| Compound | Space group | Case | Method | Remark | Result |
|---|---|---|---|---|---|
| short-circuited ZrN(110)/Hf0.5Zr0.5O2(001)/ZrN(110) capacitor with a ferroelectric Pca2_1 film | - | 8 cation monolayers, chemically ordered, rocksalt ZrN epitaxially strained to the ferroelectric, atomically sharp interfaces, monodomain, P referenced to the Fm-3m fluorite phase | TASK on r2SCAN+rVV10 geometries | the same calculation in HSE06 missed its lab check; the electrode is strained by up to 6.4%; an electrode reconstructed | electron injection barrier at the electrode from which the polarization points away 1.21 eV; E_C − E_F at the interface that the polarisation points towards 0.93 eV; hole barrier height for polarization directed away from the interface 4.13 eV; hole barrier height for polarization directed toward the interface 4.41 eV |
| corundum (aluminum oxide) | - | Sc_Al defect, spin-1/2 defect with q = -1, phonon-electron scattering omitted, mean over crystal directions | HSE06 (partly with r2SCAN force constants) + T-matrix and Boltzmann transport | the same calculation in r2SCAN missed its lab check on dopants that give free carriers; the defect's scattering is probably a little low; leaves out scattering by the defect's spin or reorientation | defect concentration for a 10% reduction in lattice thermal conductivity at 300 K 3.3e+19 cm^-3; defect concentration for a 50% reduction in lattice thermal conductivity at 300 K 5.9e+20 cm^-3 |
| Ba-substituted perovskite SrTiO3 (4 Ba on Sr sites per 8 formula units) | - | one quasi-random cell, (111) film at 0% biaxial strain, space group Cc, pseudocubic axes a ≤ b ≤ c | DFT-LDA | not checked against measurements; for one orientation of the dopants; omits the quantum motion that keeps real SrTiO3 non-polar; includes local shifts around the defects | mean polar off-centring of titanium along the a axis 0.051 Å; mean polar displacement Δ_Ti along b 0.048 Å; polar displacement parallel to c averaged over titanium sites 0.048 Å |
| BN | F-43m | interstitial Fe, charge -1, 1 unpaired electron, no free-carrier scattering, 1e20 defects/cm³, 300 K, relaxation-time approximation | r2SCAN + T-matrix and Boltzmann transport | this method missed its lab check on dopants that give free carriers; the defect's scattering is probably a little low; leaves out scattering by the defect's spin or reorientation; may not be converged in the phonon mesh | phonon frequency at 50% cumulative lattice thermal conductivity 6.4 THz; phonon mean-free-path threshold below which 50% of heat conduction occurs 140 nm |
| B_1 on Au(111) | - | - | r2SCAN+rVV10 | - | shortest distance to an Au atom at the most stable adsorption site 2.01 Å; height h at the preferred adsorption site, above the top atom of the clean surface 0.78 Å; QTAIM (Bader) charge at the minimum-energy site 0.71 e; absolute value of the Hirshfeld-projected spin moment on the adatom, most stable site 0.00 μ_B |
| the gas-phase insertion SiH(CH3)3 + SiF2 → CH3SiH(CH3)SiF2CH3 | - | - | ωB97X-D3(BJ) | - | reaction entropy change ΔS at 298 K and a pressure of 1 bar -148.5 J/(mol K); ZPE correction to ΔH_rxn 6.9 kJ/mol |
| amorphous SiO2 with an OH coverage of 4.1 nm⁻² | - | etch step (*O)2SiF2 + HF(g) + H2O(g) → (*O)SiF3 + *OH + H2O(g) (HF breaking the Si-O back bond, with H2O as the proton's relay; once the site has reacted with 1 HF), four-coordinate silicon site, initial bond distances 1.57 and 1.58 Å to fluorine, 1.59 and 1.61 Å to oxygen, 1.45 nm² cell | ωB97M-V//r2SCAN+rVV10 | r2SCAN+rVV10 missed its lab check on barriers; one patch of a glass that a learned potential made; one site of one small amorphous model; the surface is metastable, as it has a lower form | E_TS − E_products(ads) 0.41 eV |
| clean (110) facet of NiAl | - | ordered monolayer of the phosphonic acid C11H26NO3P (R-PO(OH)2 → RPO3H* + ½ H2, R = 11-aminoundecyl), Γ = 3.46 molecules nm⁻², 2/cell | rev-vdW-DF2 | this kind of calculation missed its lab check; such tilts were far too large | average tail tilt angle from the surface normal 49 degrees |
| reaction NiCp2(g) + SiH2I2(g) → NiSi(s) + 2 CpH(g) + I2(g) | - | - | rev-vdW-DF2 | this method missed its lab check, putting depositions too far uphill | reaction energy without zero-point or thermal corrections -0.77 eV; Gibbs free energy of reaction at 200 °C and 1 bar partial pressure of each gas -1.24 eV; Gibbs free energy of reaction at 300 °C and 1 bar partial pressure of each gas -1.36 eV; Gibbs free energy of reaction at 400 °C and 1 bar partial pressure of each gas -1.47 eV |
| single Pb adatom on one-layer MoSe2 | - | - | transition-state theory on r2SCAN+rVV10 | this method missed its lab check on barriers; the prefactor is assumed, and may be tenfold off | k_hop per path along the easiest direction (T = 25 °C) 1e+10 s⁻¹; k_hop per path along the easiest direction (T = 100 °C) 4.7e+10 s⁻¹; k_hop per path along the easiest direction (T = 250 °C) 2.9e+11 s⁻¹ |
| non-crystalline SiCN hydrogenated to 21 at.% H (cell formula Si46N32C26H28) | - | reaction Si-C + HCl → Si-Cl + H-C of one molecule with one Si-C bond, scissile bond 1.94 Å, one site picked for a low-lying TS, Si reaction center bound to 2 N and 2 C, departing C bound to 4 Si at 85°, 91° and 134° from the scissile bond | transition-state theory on r2SCAN+rVV10 | not checked against measurements; the glass is a bond-switching model; this glass's gap and easiest reactions may be those of defects; the highest of 2 saddles; a higher saddle may lie on the way; no tunnelling or back reaction | common logarithm of the rate constant in s⁻¹ at T = 400 °C, given a molecule neighboring the bond 2.8; log10 of the rate in s⁻¹, normalized per bond, at the equilibrium gas loading for 1 bar and 400 °C -0.2; common logarithm of the rate constant in s⁻¹ at T = 900 °C, given a molecule neighboring the bond 7.0; log10 of the rate in s⁻¹, normalized per bond, at the equilibrium gas loading for 1 bar and 900 °C 2.4 |
| zinc-blende InP | F-43m | In on P's site, net spin 2 μB at charge +2 and 3 μB at charge +1 | DD-r2SCAN | the spin is unsure; such barriers missed their lab check, and real ones can be far lower | Marcus activation energy for electron capture by the defect in charge state +2 0.74 eV; classical barrier to hole trapping by the defect in charge state +1, from configuration-coordinate curves 0.00 eV; Marcus barrier for hole capture in charge state +1 0.02 eV |
| Al(CH3CH(CH2)CH3)Cl2 adsorbed on Al-terminated Ni2Al3(10-11) | - | - | detailed balance with unit sticking on r2SCAN+rVV10//rev-vdW-DF2 | the same calculation in rev-vdW-DF2 missed its lab check on binding energies | log10(k_des/s⁻¹) at 200 °C -8.9; log10(k_des/s⁻¹) at 300 °C -4.3; log10(k_des/s⁻¹) at 400 °C -1.0 |
| wurtzite GaN | P63mc | Li on Ga's site next to Sc on Ga's site, charge -1, spin 1/2, about C1 symmetry, nucleus: Ga with 4 N at 1.93 to 1.95 Å, 1.94 Å from the atom with the most spin, the lower in isotropic coupling's size of 2 such | DD-PBE0 on HSE06 geometries | the isotropic part lacks core polarization | Fermi contact term for ⁶⁹Ga -95.1 MHz; anisotropic part (A∥ − a_iso)/2 of the ⁶⁹Ga hyperfine interaction -0.78 MHz |
| the reaction CN* → C* + N* on Al/Cu-terminated η2-CuAl(001) (axes b < c < a) | - | - | rev-vdW-DF2 | - | breaking C-N bond distance at the TS 2.11 Å; modulus of the imaginary harmonic frequency of the transition structure on a rigid slab 354 1/cm; net Bader charge of the adsorbate at the transition state -3.22 e; ZPE(TS) − ZPE(reactant state) -0.06 eV |
| clean germanium (001) surface with a 2×1 reconstruction | - | reaction S (adatom) + Ge (top layer) → S (top layer) + Ge (adatom) (an adatom's exchange into the top layer), 2.56 nm² slab cell | r2SCAN+rVV10 | not checked against measurements | reaction energy (ΔE_rxn) 0.63 eV; ΔE_r (product at best site found) 0.07 eV |
| ML WS2 atop polar ML CuGaP2Se6 | - | (2×2)/(1×1) heterostructure, polar layer lattice-matched by strain and polarized away from the WS2 on its Cu-free face | rev-vdW-DF2 | not checked against measurements; sensitive to the choice of valence shells | interlayer binding energy E_b 17.34 meV Å⁻²; vdW gap d_vdW (atomic plane to atomic plane) 3.360 Å |
| InGaZnO4 | P2/m | interstitial N, Ga and Zn ordered in rows, charge 0, spin 1/2, about Cs symmetry, nucleus: In with 6 O at 2.11 to 2.26 Å, 2.93 Å from the atom with the most spin, mean of 2 alike | DD-PBE0 on HSE06 geometries | - | quadrupolar coupling constant C_Q of ¹¹⁵In 192 MHz; net unpaired spin inside the atomic Voronoi polyhedron 0.009 electrons |
| gaseous TiClI | - | name: chloroiodotitanium | binary-encounter-Bethe (BEB) theory on G0W0 levels//ωB97X-D3(BJ) | not checked against measurements | maximum total electron-impact ionization cross section 13.0 Å²; energy of the electron-impact ionisation cross-section maximum 60 eV |
| H-terminated Si0.5Ge0.5(100)-(2×1) with one H per dimer atom | - | etch step (*Ge)(*GeH)(*Si)Si(OH) + H2O(g) + H2O(g) → (*Ge)(*Si)Si(OH)2 + *GeH2 + H2O(g) (H2O breaking the Si-Ge dimer bond, with a second H2O as the proton's relay), initial coordination shell of Si: O at 1.66 Å, Si at 2.36 Å, two Ge at 2.40 and 2.46 Å, rupture of the 2.46 Å bond, supercell area 1.22 nm² | r2SCAN+rVV10 | not checked against measurements; one random arrangement of the alloy | co-adsorption energy of the two reactant molecules (negative if bound) -0.94 eV; energy of reaction for infinitely separated reactants and products -1.06 eV; ΔE_rxn from isolated reactants to adsorbed products (before desorption) -1.29 eV; E_des of the gaseous product 0.23 eV |
| Si-O bond cleavage in the Si(OH)3-OC(O)CH3 cluster model of deposited SiO2 by the OH⁻ anion in aqueous solution | - | 3 added explicit waters, c(etchant) = 1 mol/L, along the associative path | r2SCAN-D4/SMD//B3LYP-D4 | this method missed its lab check; the change with temperature is unreliable | log₁₀(k_TST/s⁻¹) per bond (80 °C, [etchant] = 1 M) 5.3 |
| amorphous Ga-Zn oxide (Ga:Zn = 1:1) | - | Zn atom (bonded to 4 O; 3.43 Å from the defect) at interstitial H (charge +1; as a hydroxyl; nearest metals Zn at 2.2 Å, Ga at 2.3 Å, Zn at 2.4 Å, Zn at 2.6 Å and Ga at 2.6 Å) | HSE06 on r2SCAN geometries | such values missed their lab check; a learned potential made the glass | C_Q (e²qQ/h) of ⁶⁷Zn -19.4 MHz |
| BaTiO3 (perovskite, 8 f.u.) with Ca-for-Ti substitution (×1) and O vacancy (×1) | - | 0 K clamped monodomain response, lowest-energy atomic arrangement found, zero-stress geometry in P1, axes a_pc ≤ b_pc ≤ c_pc | r2SCAN+rVV10 with PBEsol's Born charges and ε∞ | this method missed its lab check; functionals give different space groups; the cell is polar, so this may be a frozen ferroelectric's response | largest principal component of the total (electronic + ionic) static dielectric tensor 185 |
| argutite (germania) | - | Mo_Ge defect, charge 0, spin 1, about D2h symmetry, nucleus: Mo with 6 O at 1.97 to 1.99 Å, part of the defect and with the most spin | HSE06 hybrid DFT | not checked against measurements | ⁹⁵Mo nuclear quadrupole coupling constant 10.5 MHz; electric field gradient asymmetry parameter 0.57 |
| gas-phase ligand exchange NiCl2 + HN(CH3)2 → Ni(N(CH3)2)Cl + HCl | - | - | CCSD(T)//ωB97X-D3(BJ) | the same calculation in ωB97M-V missed its lab check on activation energies; the saddle lies below the separated products; its basis overbinds saddles with such heavy atoms, so the barrier is probably too low | ΔH‡(298 K) relative to separated reactants on the triplet surface 39.5 kJ/mol |
| uncovered Mo(110) substrate | - | one impact of a neutral 75 eV Ar atom, normally incident, aimed 0.87 Å from a top-layer Mo atom and 0.84 Å from one 2.1 Å deep, substrate temperature 0 K, depths relative to the highest substrate atom, negative above it | r2SCAN molecular dynamics | one trajectory, not a mean | projectile nearest-neighbour distance after 23.5 fs 1.77 Å; projectile nearest-neighbour distance after 41 fs 1.83 Å; projectile nearest-neighbour distance after 99.6 fs 3.16 Å; projectile nearest-neighbour distance after 159.3 fs 3.89 Å; projectile nearest-neighbour distance after 197.3 fs 4.45 Å |
| gaseous BMe2(acac) | - | name: (acetylacetonato)dimethylborane | binary-encounter-Bethe (BEB) theory on G0W0 levels//ωB97X-D3(BJ) | not checked against measurements | total electron ionization cross section at 10 eV 0.148 Å²; total electron ionization cross section at 12 eV 0.715 Å²; total electron ionization cross section at 15 eV 2.81 Å²; total electron ionization cross section at 20 eV 7.95 Å²; total electron ionization cross section at 30 eV 15.8 Å²; total electron ionization cross section at 50 eV 22.4 Å² |
| vanadium nitride (VN) | No. 187 | K diffusion by exchange with a vacancy, substitutional on the V site, paired with a V vacancy, chemical potentials limited by the elemental phases or spontaneous vacancy formation, competing compounds neglected | optB86b-vdW on r2SCAN geometries | the same calculation in r2SCAN missed its lab check; a structure wasn't relaxed in its final electronic state; diffusion in real samples may be far faster | V-rich activation energy for diffusion via equilibrium vacancies 6.47 eV; N-rich activation energy for diffusion via equilibrium vacancies 3.73 eV |
| Br migration along the fcc Rh Σ11 (113)[1-10] symmetric tilt GB | - | - | RPBE | the same calculation in r2SCAN missed its lab check | solute segregation energy from the preferred site in bulk rhodium (negative for binding) -0.66 eV |
| adsorbate-free W (110) facet | - | Cl atom (bonded to 3 W of the surface; one of 4 alike) of reacted SnCl4 (split into Sn (on W) and 4 × Cl (on W)), surface coverage 0.88 nm⁻² | r2SCAN ΔSCF on r2SCAN+rVV10 geometries | its lab check passed, but had no case like this; other products may be lower | BE(Cl 2p3/2) relative to the Fermi edge with single-line experimental calibration 199.57 eV |
| amorphous SnO2 | - | one He atom, at one cell's lowest site, centred 2.7 Å from the nearest atom of the undisturbed glass, closest contact He to O 2.71 Å | r2SCAN+rVV10 | not checked against measurements; a learned potential made the glass | dissolution energy (referenced to the free gas, negative if favorable) -0.02 eV; solution-energy zero-point correction ΔE_ZPE 0.02 eV |
| gaseous Li(OAc) | - | name: (acetato)lithium | binary-encounter-Bethe (BEB) theory on G0W0 levels//ωB97X-D3(BJ) | this method missed its lab check | maximum total electron-impact ionization cross section 9.93 Å² |